Calculated properties

Crystal	Symmetry	Case	Method	Remark	Result
baddeleyite (zirconium oxide)	-	V_{Zr} center, net spin 0 μB at charge -2 and 1 μB at charge -3, in a metastable form at charge -2	HISS	one charge is never the lowest (negative U)	mass-weighted displacement ΔQ between charge states -2 and -3 5.60 amu^½ Å; largest atom displacement on changing charge state, -2/-3 1.01 Å
diamond-cubic Ge	Fd-3m	interstitial Ti, net spin 2 μB at charge +2 and 3 μB at charge +1	HSE06	-	mass-weighted displacement ΔQ between charge states +2 and +1 1.47 amu^½ Å; largest atom displacement on changing charge state, +2/+1 0.08 Å
near-interfacial O_i defect in an a-HfO2/a-InGaZn4O7 stack	-	2.8 Å into the amorphous InGaZn4O7 from interface 1, bonded to 1 In + 1 O + 1 Zn at charge +1, bonded to 1 Ga + 3 Zn at charge -2	HSE06	one site in one model; the glass itself may hold the carrier; its depth differs with its charge; this method missed its lab check; includes rebonding	mass-weighted displacement ΔQ between charge states 0 and -2 20.5 amu^½ Å
α-quartz SiO2	P3221	Au on Si's site, net spin 0 μB at charge -1 and 1 μB at charge -2	HISS	-	mass-weighted displacement ΔQ between charge states -1 and -2 17.23 amu^½ Å; largest atom displacement on changing charge state, -1/-2 1.38 Å
4H-carborundum	-	Ni_{i} center, net spin 1 μB at charge +1 and 0 μB at charge 0	r2SCAN	-	mass-weighted displacement ΔQ between charge states +1 and 0 1.20 amu^½ Å; largest atom displacement on changing charge state, +1/0 0.13 Å
elemental silicon	-	Ga_{Si}–V_{Si} center, net spin 1 μB at charge 0 and 2 μB at charge -1	HISS	the spin is unsure	mass-weighted displacement ΔQ between charge states 0 and -1 3.18 amu^½ Å; largest atom displacement on changing charge state, 0/-1 0.23 Å
beta-Ga2O3	C2/m	Li on Ga's site, on the Ga site with 4 O neighbours at a mean 1.84 Å, net spin 3 μB at charge +1 and 2 μB at charge 0, in a metastable form at charge 0	HSE06	the spin is unsure	mass-weighted displacement ΔQ between charge states +1 and 0 2.36 amu^½ Å; largest atom displacement on changing charge state, +1/0 0.17 Å
bixbyite indium sesquioxide	-	Be_{In} center, on the In site with 6 O neighbours at a mean 2.19 Å, net spin 1 μB at charge 0 and 0 μB at charge -1	HISS	the same atoms are lower as another defect	mass-weighted displacement ΔQ between charge states 0 and -1 3.23 amu^½ Å; largest atom displacement on changing charge state, 0/-1 0.17 Å
an O vacancy near the interface of SiO2 on the polar faces of 4H-SiC	-	1.7 Å into the amorphous SiO2 from interface 2, the C face, (000-1), of 4H-SiC against SiO2, at a site bonded to 2 Si	HSE06	one site in one model; this method missed its lab check; includes rebonding	mass-weighted displacement ΔQ between charge states +2 and 0 10.6 amu^½ Å
β-Si3N4	P63/m	Ge on Si's site next to a vacancy of N, on the N site with 3 Si neighbours at a mean 1.73 Å, net spin 0 μB at charge +3 and 1 μB at charge +2	r2SCAN	one charge is never the lowest (negative U); one charge would lose its carrier to a band	mass-weighted displacement ΔQ between charge states +3 and +2 6.44 amu^½ Å; largest atom displacement on changing charge state, +3/+2 0.72 Å
gallium(III) nitride	-	W_{Ga} center, net spin 0 μB at charge +3 and 1 μB at charge +2	HSE06	-	mass-weighted displacement ΔQ between charge states +3 and +2 1.41 amu^½ Å; largest atom displacement on changing charge state, +3/+2 0.08 Å
indium gallium zinc oxide	P2/m, monoclinic	Pt_{Ga} center, with its cations ordered, net spin 0 μB at charge +1 and 1 μB at charge 0	DD-r²SCAN	-	mass-weighted displacement ΔQ between charge states +1 and 0 2.28 amu^½ Å; largest atom displacement on changing charge state, +1/0 0.23 Å
CuAu-I ordered InGaAs2	P-4m2	Nb on Ga's site, net spin 1 μB at charge +1 and 2 μB at charge 0	HSE06	-	mass-weighted displacement ΔQ between charge states +1 and 0 1.43 amu^½ Å; largest atom displacement on changing charge state, +1/0 0.05 Å
baddeleyite-type hafnium dioxide	-	Pb_{Hf} center, net spin 0 μB at charge 0 and 1 μB at charge -1	DD-r²SCAN	one charge is never the lowest (negative U)	mass-weighted displacement ΔQ between charge states 0 and -1 1.81 amu^½ Å; largest atom displacement on changing charge state, 0/-1 0.15 Å
near-interface interstitial H atom in the Al2O3-on-Al0.25Ga0.75N(0001) stack	-	1.4 Å into the amorphous Al2O3 from interface 1, the Ga face, (0001), of Al0.25Ga0.75N against Al2O3, bonded to 1 H at charge +1, bonded to 1 Al + 1 Ga at charge -1	HSE06	one site in one model; the defect moves or rebonds away from this site; its depth differs with its charge; this method missed its lab check; includes rebonding	mass-weighted displacement ΔQ between charge states +1 and -1 6.3 amu^½ Å
aluminium nitride	-	V_{Al} center, net spin 2 μB at charge -1 and 1 μB at charge -2	r2SCAN	-	mass-weighted displacement ΔQ between charge states -1 and -2 1.05 amu^½ Å; largest atom displacement on changing charge state, -1/-2 0.10 Å